## non-crystalline SiCN hydrogenated to 39 at.% H (cell formula Si₃₆N₂₂C₂₈H₅₄), reaction Si-CH3 + H2S → Si-SH + CH4 of one molecule with one Si-CH3 bond, attack on Si bonded to 2 N and 2 C, cleaving one 1.87 Å bond to C that carries 3 H and 1 Si, at 109°, 110° and 114° to that bond, site chosen for low product energy
rev-vdW-DF2 on r2SCAN+rVV10 geometries results
remark: not checked against measurements; the glass is a bond-switching model
pre-reactive complex energy relative to the separated reactants (free molecule and empty glass): -0.18 eV

## porous OSG (SiCOH) network of composition Si₂₇C₁₈O₄₅H₅₄ with three Si atoms for every two methyl groups, reaction Si-O + HF → Si-F + H-O of one molecule with one Si-O bond, site selected for a low-energy activated complex, Si–O distance 1.62 Å, first shell of 3 O and 1 C for the attacked Si and 2 Si for the leaving O, Si–O–Si = 136°
r2SCAN+rVV10 results
remark: not checked against measurements; the glass is a bond-switching model
pre-reactive complex energy relative to the separated reactants (free molecule and empty glass): -0.49 eV